Simulation summary

With HSE06, we obtain for an O vacancy in an a-HfO2 stack contacted on both sides by TiN(001) electrodes (7.0 Å from the electrode's outer plane at interface 1, in the amorphous HfO2, at a site bonded to 3 Hf, 8.6×10¹³ per cm²) (remark: one site in one model; includes a wider rearrangement of the stack; not checked against measurements) a formation energy at the electrode's Fermi level (against O2 molecules) of 6.50 eV, a scavenging energy to move this site's O into the electrode (negative if favourable) (between the electrode's inner atoms) of 8.17 eV, a scavenging energy to move this site's O into the electrode (negative if favourable) (in a vacancy of N that the electrode already has) of 2.48 eV and an energy to move this site's O to the nearer interface (negative if favourable) of 2.51 eV.
With r2SCAN, we obtain for an O atom (bonded to 3 In and 1 Zn at 1.92 to 2.32 Å) in amorphous form of InGaZnO4 (defect-free, quenched sample 2) (remark: such values missed their lab check; a learned potential made the glass) a quadrupole coupling C_Q of ¹⁷O of 4.89 MHz and a field-gradient asymmetry η of 0.34.
With B2GP-PLYP-D3(BJ)//ωB97X-D3(BJ), we obtain for ion-pair production of I⁻ and the loosely bound complex [InO]⁺ from InOI by electron impact in the gas phase (remark: not checked against measurements) a thermochemical threshold energy at 0 K of 8.28 eV.
With r2SCAN, we obtain for Ir on Al's site in α-Al2O3 in R-3c (net spin 3 μB at charge +3 and 2 μB at charge +2) (remark: one charge would lose its carrier to a band; from an extrapolated curve; such barriers missed their lab check, and real ones can be far lower) a Marcus capture barrier (hole capture at charge +2) of 0.30 eV.